Computed values

formula, space group, case, functional, result
Ti3Ta3C4Si2, P-3m1, "neutral N interstitial, 48-atom cell", PBEsol, density of states within about 0.4 eV of the Fermi energy 0.322 states/eV per atom
PtGeSb, #14, -, PET-MAD-S 1.6 (machine-learned potential), E_f -0.4 eV/atom